Simulation summary

According to r2SCAN+rVV10, NeHg$_2$SbF$_6$ (P-1) has a density of 6.25 g/cm3, a cohesive energy of 2.78 eV/atom and a total DOS at the Fermi energy of 0.038 per eV per atom.
At the GGA-PBEsol level, HfWC2 (P63/mmc) shows a density of 14.57 g/cm3 and a total DOS at the Fermi energy of 0.03 per eV per atom.
At the r²SCAN level, ZrK$_2$O$_3$ (C2/m) shows a density of 3.89 g/cm3, a ΔE vs. competing phases of -28 meV atom⁻¹ and a cohesive energy of 5.34 eV/atom. Experiment gives ZrK2O3 (Pnma) a density of 3.3 g/cm³ (single crystal, X-ray density, X-ray diffraction).
According to r2SCAN+rVV10, RbLiP (I4/mmm) has a density of 2.72 g/cm3, a ΔE vs. competing phases of 96 meV atom⁻¹ and a cohesive energy of 2.52 eV/atom.
At the r²SCAN level, ThLi$_8$O$_6$ (R-3) shows a density of 4.18 g/cm3, a ΔE vs. competing phases of 59 meV atom⁻¹ and a cohesive energy of 4.74 eV/atom.
According to r²SCAN, SnSr$_2$Te$_3$ (Immm) has a density of 5.17 g/cm3, a ΔE vs. competing phases of 36 meV atom⁻¹ and a cohesive energy of 3.69 eV/atom.
According to r²SCAN, GaMgLi (Pnma) (without spin polarization) has a density of 3.18 g/cm3, a cohesive energy of 2.27 eV/atom and a total DOS at the Fermi energy of 0.197 per eV per atom.
At the r2SCAN+rVV10 level, SnIBr (Pnma) shows a density of 5.27 g/cm3, a ΔE vs. competing phases of -12 meV atom⁻¹ and a cohesive energy of 2.82 eV/atom.